Calculated properties

[DFT (PBEsol)] YAuO2 (P63/mmc, no. 194), under uniaxial strain of -3% in the [11-20] direction: volume = 16 Å³/atom